Computed values

Formula  Symmetry  Case  Theory  Result
monoclinic Ti4W3IrSi8  Pm  under 4 GPa  DFT-PBEsol  lattice parameter a 5.903 Å; unit-cell parameter b 3.940 Å; cell parameter along the c axis 9.523 Å; ρ_calc 8.698 g/cm³; mean NN distance 2.471 Å; shortest Ir–neighbor distance in the first coordination shell 2.472 Å
trigonal Li2AgHF2  P-3m1  -  DFT-PBEsol  lattice parameter a 2.909 Å; cell parameter along the c axis 8.161 Å; ρ_calc 4.462 g/cm³; mean NN distance 2.083 Å; shortest H–neighbor distance in the first coordination shell 2.059 Å; d_max from H to its first coordination shell 2.059 Å